Calculated properties

With perturbation theory (r2SCAN), we obtain for kesterite-type Cu<sub>2</sub>SiTe<sub>4</sub>Zn a high-frequency dielectric constant ε<sub>∞</sub> used in the AMSET calculation of 11.0.
Calculations on Ag<sub>2</sub>BGaS<sub>4</sub> (space group I-4) with perturbation theory (r2SCAN) yield a high-frequency dielectric constant ε<sub>∞</sub> used in the AMSET calculation of 6.7.
Calculations on Ag<sub>2</sub>GaInTe<sub>4</sub> (space group I-4) with perturbation theory (r2SCAN) yield a high-frequency dielectric constant ε<sub>∞</sub> used in the AMSET calculation of 9.8.
Calculations on strontium zirconium selenide (space group Pnma) with perturbation theory (r2SCAN) yield a high-frequency dielectric constant ε<sub>∞</sub> used in the AMSET calculation of 8.4.
Calculations on cubic disodium tungstate with perturbation theory (r2SCAN+U) yield a high-frequency dielectric constant ε<sub>∞</sub> used in the AMSET calculation of 2.7.
Calculations on Au<sub>2</sub>BaS<sub>2</sub> (space group I4<sub>1</sub>/amd) with perturbation theory (r2SCAN) yield a high-frequency dielectric constant ε<sub>∞</sub> used in the AMSET calculation of 6.0.
With perturbation theory (r2SCAN), we obtain for AsSe<sub>2</sub> (space group P2<sub>1</sub>) a high-frequency dielectric constant ε<sub>∞</sub> used in the AMSET calculation of 10.2.
Calculations on Ga<sub>2</sub>GeNa<sub>2</sub>S<sub>6</sub> (space group Fdd2) with perturbation theory (r2SCAN) yield a high-frequency dielectric constant ε<sub>∞</sub> used in the AMSET calculation of 4.4.